Computed values

When rhombohedral MgMnO6Ti2 (R3) is calculated with r2SCAN+U, the elongation ratio of the Wulff shape is 1.
When tetragonal Cu2MgSiTe4 (I-42m) is calculated with r2SCAN+rVV10, the elongation ratio of the Wulff shape is 1, the flatness of the crystal's equilibrium form is 1.18, the area-weighted mean surface energy from the Wulff construction is 0.53 J/m^2, the formation energy of a 5 nm nanoparticle is -0.202 eV per atom and the sphericity Ψ of the equilibrium particle shape is 0.95.
We ran DFT (r2SCAN) on hexagonal BNb5Si3 (P63/mcm) and found that its elongation ratio of the Wulff shape is 1, its flatness of the crystal's equilibrium form is 1.02, its percentage of total facet area from the dominant form in the equilibrium morphology is 29 %, its area-weighted mean surface energy from the Wulff construction is 2.437 J/m^2, its formation energy of a 5 nm nanoparticle is -0.473 eV per atom and its sphericity Ψ of the equilibrium particle shape is 0.97.
We ran DFT (r2SCAN) on orthorhombic Co2Hf2Zn (Immm) and found that its elongation ratio of the Wulff shape is 1.03, its flatness of the crystal's equilibrium form is 1.05, its percentage of total facet area from the dominant form in the equilibrium morphology is 38 %, its area-weighted mean surface energy from the Wulff construction is 2.128 J/m^2, its formation energy of a 5 nm nanoparticle is -0.034 eV per atom and its sphericity Ψ of the equilibrium particle shape is 0.96.
We ran DFT (r2SCAN) on SrGa2 (P6/mmm) and found that its elongation ratio of the Wulff shape is 1, its flatness of the crystal's equilibrium form is 1.05, its area-weighted mean surface energy from the Wulff construction is 0.85 J/m^2, its formation energy of a 5 nm nanoparticle is -0.424 eV per atom, its sphericity Ψ of the equilibrium particle shape is 0.92 and its proportion of the equilibrium crystal habit covered by {0001} faces is 3.5 %.
When TiS (P-6m2) is calculated with DFT (r2SCAN), the elongation ratio of the Wulff shape is 1, the flatness of the crystal's equilibrium form is 1.01, the area-weighted mean surface energy from the Wulff construction is 1.65 J/m^2, the formation energy of a 5 nm nanoparticle is -1.459 eV per atom, the sphericity Ψ of the equilibrium particle shape is 0.95 and the proportion of the equilibrium crystal habit covered by {0001} faces is 2.2 %.
When tetragonal N5Zr8 (P-4m2) is calculated with DFT (r2SCAN), the elongation ratio of the Wulff shape is 1.01, the flatness of the crystal's equilibrium form is 1, the percentage of total facet area from the dominant form in the equilibrium morphology is 57 %, the area-weighted mean surface energy from the Wulff construction is 1.734 J/m^2 and the formation energy of a 5 nm nanoparticle is -1.296 eV per atom.
When monoclinic Cl6MnSr2 (P21/c) is calculated with r2SCAN+U+rVV10, the elongation ratio of the Wulff shape is 1.06, the flatness of the crystal's equilibrium form is 1.216, the percentage of total facet area from the dominant form in the equilibrium morphology is 20 %, the area-weighted mean surface energy from the Wulff construction is 0.38 J/m^2, the formation energy of a 5 nm nanoparticle is -2.370 eV per atom and the sphericity Ψ of the equilibrium particle shape is 0.92.
We ran DFT (r2SCAN) on rhombohedral Ca2Hf7O16 (R-3) and found that its elongation ratio of the Wulff shape is 1.19, its flatness of the crystal's equilibrium form is 1, its percentage of total facet area from the dominant form in the equilibrium morphology is 80 %, its area-weighted mean surface energy from the Wulff construction is 1.13 J/m^2, its formation energy of a 5 nm nanoparticle is -3.618 eV per atom and its sphericity Ψ of the equilibrium particle shape is 0.85.
When monoclinic Ga2OY6 (P21/c) is calculated with DFT (r2SCAN), the elongation ratio of the Wulff shape is 1.01, the flatness of the crystal's equilibrium form is 1.08, the percentage of total facet area from the dominant form in the equilibrium morphology is 17 %, the area-weighted mean surface energy from the Wulff construction is 1.10 J/m^2, the formation energy of a 5 nm nanoparticle is -0.816 eV per atom and the sphericity Ψ of the equilibrium particle shape is 0.96.
We ran r2SCAN+U on wakefieldite (O4VY) and found that its elongation ratio of the Wulff shape is 1.72, its flatness of the crystal's equilibrium form is 1, its percentage of total facet area from the dominant form in the equilibrium morphology is 65 %, its area-weighted mean surface energy from the Wulff construction is 0.79 J/m^2, its formation energy of a 5 nm nanoparticle is -3.129 eV per atom and its sphericity Ψ of the equilibrium particle shape is 0.84.
When orthorhombic HfPTi (Pnma) is calculated with DFT (r2SCAN), the elongation ratio of the Wulff shape is 1.02, the flatness of the crystal's equilibrium form is 1.03, the percentage of total facet area from the dominant form in the equilibrium morphology is 32.8 %, the area-weighted mean surface energy from the Wulff construction is 2.09 J/m^2, the formation energy of a 5 nm nanoparticle is -0.953 eV per atom and the sphericity Ψ of the equilibrium particle shape is 0.96.